CaZn7O8 (space group P3m1), +2.25% biaxial strain in (10-10), no Poisson relaxation by DFT (PBEsol) => E(ε) − E(0) 10.70 meV atom⁻¹, average in-plane normal stress (+ tensile, − compressive) 5.922 GPa
In4N3P (space group P3m1) by r2SCAN meta-GGA => mean density of states in a window of roughly ±0.2 eV centred on E_F 0.087 states/eV per atom
Hf2GeAs3 (space group P-4m2) by SCAN => ΔH_f -0.8 eV/atom
Ga2Al2P3Bi (space group P3m1) by HSE06 hybrid DFT (remark: without LO-TO splitting) => top zone-centre optical mode 433 cm^-1